Computed values

When a P vacancy near the Al2O3/In-terminated InP(001) interface (interface 1 (Al2O3 on the upper cation-terminated (001) face of InP), 2.0 Å into InP, bonded to 4 In) is calculated with HISS (remark: one site in one model; one charge is only metastable; includes a wider rearrangement of the stack; the same calculation in HSE06 missed its lab check), the (+2/+1) charge transition level above the VBM of InP is -0.46 eV.
We ran DFT-HSE06 on substitutional P on the In site near the interface of In0.5Ga0.5As grown pseudomorphically on InP(001) (3.8 Å from interface 1 on the InP side, site with 4 P neighbors) (remark: one site in one model; one charge is only metastable; this method missed its lab check) and found that its (0/-1) charge transition level above the VBM of InP is 1.73 eV and its conduction band minimum of InP minus the (0/-1) charge transition level is -0.41 eV.
We ran TASK on an O vacancy near the interface of HfO2 on In-terminated InP(001) (1.2 Å into the amorphous HfO2 from interface 1, the upper cation-terminated (001) face of InP against HfO2, at a site bonded to 2 Hf + 1 In) (remark: one site in one model; a metastable level in HSE06; the same calculation in HSE06 missed its lab check) and found that its (+1/0) charge transition level above the VBM of InP is 0.81 eV.